When the monoanion [Zr(C2O4)(OH)3(H2O)]⁻ in water solution (distorted octahedral, singlet, ligand bound by 2 carboxyl O; ligand, in any protonation state: oxalate) is calculated with ωB97M-V/SMD//B3LYP-D4 with no outer waters, the IAO-derived charge on the zirconium atom is 1.71 e, the intrinsic atomic orbital charge on the oxalate ligand is -1.45 e, the aqua ligand charge (IAO) is 0.16 e, the average OH ligand charge (IAO) is -0.47 e and the maximum hydrogen IAO charge is 0.435 e.

We ran ωB97M-V/SMD//B3LYP-D4 with no outer waters on ZrF(H2O)7³⁺ (aq) (dodecahedral, S = 0) and found that its IAO-derived charge on the zirconium atom is 1.90 e, its partial charge of the coordinated fluorine atom in the intrinsic atomic orbital basis is -0.52 e, its mean IAO charge of the aqua ligands is 0.23 e and its maximum hydrogen IAO charge is 0.454 e.

When the dication [Zr(O2)(H2O)6]²⁺ in water (distorted dodecahedral, singlet, ligand bound by 2 O; ligand, in any protonation state: peroxide) is calculated with ωB97M-V/SMD//B3LYP-D4 with no outer waters, the IAO-derived charge on the zirconium atom is 1.76 e, the O2 ligand charge (IAO) is -0.99 e, the mean IAO charge of the aqua ligands is 0.21 e and the maximum hydrogen IAO charge is 0.446 e.

When the neutral complex [Zr(H3SiO4)(OH)3(H2O)2] in water (distorted octahedral, singlet, ligand bound by 1 O, protonated at O ×3; ligand, in any protonation state: silicate) is calculated with ωB97M-V/SMD//B3LYP-D4 with no outer waters, the IAO-derived charge on the zirconium atom is 1.72 e, the H3SiO4 ligand charge (IAO) is -0.66 e, the average OH ligand charge (IAO) is -0.46 e, the mean IAO charge of the aqua ligands is 0.16 e and the maximum hydrogen IAO charge is 0.437 e.

We ran ωB97M-V/SMD//B3LYP-D4 with no outer waters on the neutral complex [Zr(H2PO2)(OH)3(H2O)2] in water (distorted octahedral, singlet, ligand bound by 1 O; ligand, in any protonation state: hypophosphite) and found that its IAO-derived charge on the zirconium atom is 1.71 e, its H2PO2 ligand charge (IAO) is -0.58 e, its average OH ligand charge (IAO) is -0.46 e, its mean IAO charge of the aqua ligands is 0.13 e and its maximum hydrogen IAO charge is 0.436 e.

We ran ωB97M-V/SMD//B3LYP-D4 with no outer waters on Zr(OH)(H2O)6³⁺ (aq) (seven-coordinate pentagonal bipyramid, singlet spin state) and found that its IAO-derived charge on the zirconium atom is 1.85 e, its mean IAO charge of the aqua ligands is 0.23 e, its IAO partial charge of the OH ligand is -0.25 e and its maximum hydrogen IAO charge is 0.454 e.

We ran ωB97M-V/SMD//B3LYP-D4 with no outer waters on the neutral complex [Zr(NH3)(OH)4(H2O)] in water (S = 0 state in a distorted octahedral environment) and found that its IAO-derived charge on the zirconium atom is 1.68 e, its intrinsic atomic orbital charge on the ammonia ligand is 0.18 e, its aqua ligand charge (IAO) is 0.15 e, its average OH ligand charge (IAO) is -0.50 e and its maximum hydrogen IAO charge is 0.432 e.

We ran ωB97M-V/SMD//B3LYP-D4 with no outer waters on the monoanion [ZrF5(H2O)]⁻ in water solution (oct., spin mult. 1) and found that its IAO-derived charge on the zirconium atom is 1.89 e, its mean IAO charge of the coordinated fluorine atoms is -0.61 e, its aqua ligand charge (IAO) is 0.17 e and its maximum hydrogen IAO charge is 0.441 e.